| Crystal | Symmetry | Theory | ρ$_{calc}$ [g/cm³] | Average nearest-neighbor distance ⟨d$_{NN}$⟩ [angstrom] | a [angstrom] | Unit cell dimension b [angstrom] | Unit-cell edge length c [angstrom] | Conventional unit-cell parameter β [°] |
|---|---|---|---|---|---|---|---|---|
| In3AlN2As2 | C2 | r2SCAN meta-GGA | 5.859 | 2.159 | 11.62 | 5.511 | 5.372 | 115.2 |